DFT results

formula & case & method & remark & result \\
\hline
Ti incorporated at one Si lattice site in the surface plane of NiSi(010) with mixed Ni–Si termination & indices refer to a cell with b < a < c & RPBE on rescaled rev-vdW-DF2 geometries & the same calculation in rev-vdW-DF2 missed its lab check on pure metals & substitution energy (Ti taken from solid Ti, Si returned to solid Si) 0.18 eV; segregation energy (from the like site 5.0 Å deep, negative if this site is favored) -0.55 eV \\
I substituting for one Si atom at a depth of 0.4 Å in Sc-terminated ScSi(010) & axes c < a < b, I relaxes off the site & RPBE on rescaled rev-vdW-DF2 geometries & the same calculation in rev-vdW-DF2 missed its lab check on pure metals; run without spin, though it may be magnetic & substitution energy (I taken from gaseous HI minus ½ H2, Si returned to solid Si) -1.13 eV; segregation energy (from the like site 5.4 Å deep, negative if this site is favored) -3.84 eV \\
Rh atom occupying an Zr site in amorphous Ni50Zr50 & unweighted average over sites & RPBE on r2SCAN geometries & not checked against measurements; a learned potential made the glass; only 2 sites gave a value & substitution energy (against bulk Rh and bulk Zr) -0.56 eV \\
O in place of one Ru atom 0.7 Å below the Ru(10-10) surface & O relaxes off the site & r2SCAN+rVV10 on rescaled rev-vdW-DF2 geometries & the same calculation in rev-vdW-DF2 missed its lab check on pure metals; metastable, as the impurity lies lower away from the site & substitution energy (O taken from gaseous H2O minus H2, Ru returned to solid Ru) 1.22 eV; segregation energy (from the like site 4.6 Å deep, negative if this site is favored) -2.58 eV \\
Al/Co-terminated CoAl(110) with one Al atom 2.1 Å below the surface replaced by C & C moves off-site on relaxation & BEEF-vdW on rescaled rev-vdW-DF2 geometries & the same calculation in rev-vdW-DF2 missed its lab check on pure metals & substitution energy (C taken from gaseous CH4 minus 2 H2, Al returned to solid Al) 4.30 eV; segregation energy (from the like site 4.1 Å deep, negative if this site is favored) -0.83 eV \\
Al atom occupying an Ta site in amorphous Ru37Ta37N26 & unweighted average over sites & r²SCAN & not checked against measurements; a learned potential made the glass; only 2 sites gave a value & substitution energy (against bulk Al and bulk Ta) 0.76 eV \\
C in place of one Rh atom 4.3 Å below the Al/Rh-terminated RhAl(110) surface & C relaxes off the site & rev-vdW-DF2 & this method missed its lab check on pure metals & substitution energy (C taken from gaseous CH4 minus 2 H2, Rh returned to solid Rh) 6.51 eV \\
P in place of one Al atom in the top plane of the Al-terminated RuAl(100) surface & - & rev-vdW-DF2 & this method missed its lab check on pure metals & substitution energy (P taken from gaseous PH3 minus 3/2 H2, Al returned to solid Al) -0.34 eV; segregation energy (from the like site 5.8 Å deep, negative if this site is favored) 0.09 eV \\
Nb(110) with one Nb atom 2.2 Å below the surface replaced by Ru & - & BEEF-vdW on rescaled rev-vdW-DF2 geometries & the same calculation in rev-vdW-DF2 missed its lab check on pure metals & substitution energy (Ru taken from solid Ru, Nb returned to solid Nb) -0.70 eV; segregation energy (from the like site 4.6 Å deep, negative if this site is favored) 0.37 eV \\
Rh(100) with one Rh atom 1.8 Å below the surface replaced by Sn & - & BEEF-vdW on rescaled rev-vdW-DF2 geometries & the same calculation in rev-vdW-DF2 missed its lab check on pure metals & substitution energy (Sn taken from solid α-Sn, Rh returned to solid Rh) -0.72 eV; segregation energy (from the like site 3.7 Å deep, negative if this site is favored) -0.16 eV \\
Si-terminated PtSi(011) with one Si atom in the surface plane replaced by As & indices refer to a cell with b < a < c & r2SCAN+rVV10 on rescaled rev-vdW-DF2 geometries & the same calculation in rev-vdW-DF2 missed its lab check on pure metals & substitution energy (As taken from gaseous AsH3 minus 3/2 H2, Si returned to solid Si) -0.97 eV; segregation energy (from the like site 5.1 Å deep, negative if this site is favored) -1.58 eV \\
N in place of one Si atom 5.4 Å below the Si-terminated C49-TiSi2(021) surface & axes a < c < b, N relaxes off the site & BEEF-vdW on rescaled rev-vdW-DF2 geometries & the same calculation in rev-vdW-DF2 missed its lab check on pure metals; the real surface would probably be partly covered by its own adatoms & substitution energy (N taken from gaseous NH3 minus 3/2 H2, Si returned to solid Si) 2.54 eV \\